Computed values

crystal & symmetry & case & functional & computed band gap [eV] \\
\hline
HfZrSe$_4$ & C2/m & free-standing 2D crystal, 2 layers & LDA & 0.3 \\
Ba2LaNbO6 & C2/m & - & PBE & 3.1 \\